{"formula": "GaSiPN4", "sg": "R-3, No. 148", "xc": "r2SCAN", "formation energy per atom [eV/atom]": -0.83}
{"formula": "BeAl4S7", "sg": "C2, No. 5", "xc": "r2SCAN", "formation energy per atom [eV/atom]": -1.24}
{"formula": "Sn4GeSe5", "sg": "Pnma, No. 62", "xc": "r2SCAN+rVV10", "formation energy per atom [eV/atom]": -0.42}
{"formula": "D022 TaNi3", "sg": "I4/mmm, No. 139", "xc": "r2SCAN", "formation energy per atom [eV/atom]": -0.34}
{"formula": "chalcopyrite cadmium germanium arsenide", "experiment": "formation enthalpy -0.168 eV/atom", "xc": "HSE06", "formation energy per atom [eV/atom]": -0.14}
{"formula": "BiIrSe", "sg": "P213, No. 198", "xc": "r2SCAN", "formation energy per atom [eV/atom]": -0.32}
{"formula": "OsBeSi", "sg": "I4mm, No. 107", "xc": "r2SCAN+rVV10", "formation energy per atom [eV/atom]": -0.50}
{"formula": "CuZn2AlS4", "sg": "I-42m, No. 121", "xc": "HSE06", "formation energy per atom [eV/atom]": -0.98}